Simulation summary

Crystal	Space group	Case	Method	Remark	Result	expt.
MnAu	Pm-3m	+0.5% uniaxial strain along [001]	DFT-PBE	-	density of states within about 0.4 eV of the Fermi level 0.582 states/eV per atom; largest spin moment on one atom 3.926 μB; energy relative to the unstrained cell 0.005 meV/atom; uniaxial stress, positive in tension 0.201 GPa	unstrained MnAu (distorted CsCl type, P4/mmm): ordered moment = 3.5 μB (for Mn)
trigonal Cu2CoAl	P-3m1, no. 164	+1.5% uniaxial strain along [0001], other dimensions held	DFT-PBEsol	-	density of states within about 0.4 eV of the Fermi level 0.711 states/eV per atom; largest spin moment on one atom 1.767 μB	-
trigonal ReW3Se4Te4	P3m1, no. 156	-	optB86b-vdW	-	density of states within about 0.4 eV of the Fermi level 0.305 states/eV per atom; spin polarisation near the Fermi level 10.26 %; largest spin moment on one atom 0.467 μB	-
hexagonal NbMo3S8	P-6m2, no. 187	-	GFN1-xTB (tight binding)	doubtful: it relaxed to a cell whose proportions differ from the given one's by over 8%	density of states within about 0.4 eV of the Fermi level 0.227 states/eV per atom	-